{"compound": "hexagonal HfPtGe", "space_group": "No. 186", "method": "DFT-r2SCAN", "ρ [g/cm^3]": 13.01, "energy above the lowest-energy combination of other phases [meV atom⁻¹]": 44, "cohesive energy (E_coh) [eV per atom]": 6.33}
{"compound": "rhombohedral Mg₂AlNbO₆", "space_group": "No. 146", "method": "DFT (LDA)", "bulk modulus B [GPa]": 181}
{"compound": "monoclinic Be₄TiN₄", "space_group": "No. 13", "system": "without spin polarization", "method": "DFT-r2SCAN", "average volume per atom [Å³ per atom]": 7.9}
{"compound": "tetragonal Sr₄Sb₂Te", "space_group": "No. 122", "method": "r²SCAN+rVV10", "calculated minimum direct band gap [eV]": 1.73}
{"compound": "trigonal NbAsS₂", "space_group": "No. 164", "method": "DFT-r2SCAN", "ΔEf [eV per atom]": -0.90}
{"compound": "trigonal Nb₂CSe₂", "space_group": "No. 156", "method": "r²SCAN+rVV10", "ρ [g/cm^3]": 6.84, "energy above the lowest-energy combination of other phases [meV atom⁻¹]": -48, "cohesive energy (E_coh) [eV per atom]": 6.26, "DOS at the Fermi level [per eV per atom]": 0.03}
{"compound": "trigonal Ti₂AgN", "space_group": "No. 164", "method": "DFT-r2SCAN", "average volume per atom [Å³ per atom]": 13.6}
{"compound": "cubic LaBe₃N₃", "space_group": "No. 223", "method": "DFT-r2SCAN", "bulk modulus B [GPa]": 193}
{"compound": "inverse spinel NFO(103)", "space_group": "No. 74", "method": "DFT-r2SCAN", "surface energy σ [J m⁻²]": 1.57}
{"compound": "CsLa3SnTe3", "space_group": "P21/m", "method": "DFT-r2SCAN", "calculated minimum direct band gap [eV]": 0.23}
{"compound": "monoclinic rubidium tetraiodozincate (Rb₂ZnI₄)", "space_group": "No. 11", "method": "DFT-r2SCAN", "net spin moment [μB/atom]": 0.00}
{"compound": "Ba2CdS2F2", "space_group": "P42/nmc", "method": "G0W0@r²SCAN (with r²SCAN's spin-orbit coupling added)", "calculated Eg^dir (G0W0+SOC) [eV]": 4.04, "calculated Eg,dir − Eg (G0W0+SOC) [eV]": 0.00}
{"compound": "CoAlO3", "space_group": "P21/c", "method": "DFT-r2SCAN", "ρ [g/cm^3]": 5.25, "cohesive energy (E_coh) [eV per atom]": 5.67}
{"compound": "trigonal Ir₂Pt₂Cu", "space_group": "No. 164", "method": "DFT (LDA)", "average volume per atom [Å³ per atom]": 13.8}
{"compound": "cubic Y₂RuCu(110)", "space_group": "No. 225", "method": "DFT-r2SCAN", "remark": "on (110), next to Ru and Y", "CH₄ dissociated-state energy with the fragments next to each other (r2SCAN meta-GGA) [eV]": -1.02}
{"compound": "trigonal Ti₉Pb₂C₆", "space_group": "No. 162", "method": "DFT-r2SCAN", "ρ [g/cm^3]": 6.37, "energy above the lowest-energy combination of other phases [meV atom⁻¹]": 45, "cohesive energy (E_coh) [eV per atom]": 6.28, "DOS at the Fermi level [per eV per atom]": 0.40}